Simulation summary

Calculations on orthorhombic ScPtSi [Pnma, #62] with r2SCAN, from the optical spectrum yield an intraband plasma frequency of 3.89 eV. Calculations on CsZnScS3 [Cmcm] with r2SCAN+rVV10 (remark: without LO-TO splitting) yield a highest Γ-point phonon frequency of 349 cm^-1. With r2SCAN+rVV10, we obtain for triclinic TaWO₅(ClO₂) [P1̄, #2] a V/N of 14 Å³/atom. Calculations on tetragonal Ni₂RuAl₂ [I4/mmm, #139] with r2SCAN yield a largest atom-resolved magnetic moment of 0.42 Bohr magnetons, a magnetization of 0.16 T, a magnitude of the spin polarisation P at the Fermi energy of 36 % and a FM stabilisation energy against the most favourable competing order of 11.5 meV per magnetic atom. With PBEsol, we obtain for orthorhombic LaIn₂ [Imma, #74] a calculated density of 7.48 g/cm^3 and a DOS(E_F) of 0.86 per eV per atom. Calculations on rhombohedral Li₄HgP₂ [R3̄m, #166] with r2SCAN, of the electrons alone, at long wavelengths yield a n_max − n_min of 0.904 and an index of refraction of 2.496. Calculations on Be(N3)Cl [C2/m] with r2SCAN+rVV10 (remark: without LO-TO splitting) yield a highest Γ-point phonon frequency of 2279 cm^-1. Calculations on tetragonal SrPbS₂ [P4/mmm, #123] with r2SCAN yield a net magnetic moment μ of 0.0 μB per atom.